DFT results

At the r²SCAN+rVV10 level, C6H6CdN4O4 (P-1) shows an electron mass within layers of 5.0 m_e, an electron density of states mass of 6.9 m_e, an effective density of conduction states at 300 K of 4.5e+20 per cm³, a distance to the next conduction band of 0.10 eV, a hole mass of 6.8 m_e and a hole mass within layers of 5.3 m_e.
At the DFT (r2SCAN) level, CaAsP2 (P-1) shows a permittivity at 633 nm (ε1) of 14 and a permittivity at 633 nm (ε2) of 7.0.